Q: What does r2SCAN meta-GGA give for Mn substituting for Ni at the Σ5 (310)[001] symmetric tilt grain boundary in NiAl with the CsCl structure (solute replacing Ni at 1.2 Å from the GB plane, coverage of 1 atom per 0.78 nm²) (remark: not checked against measurements)?
A: The segregation energy from a substitutional site in bulk NiAl (negative if bound) is -0.64 eV.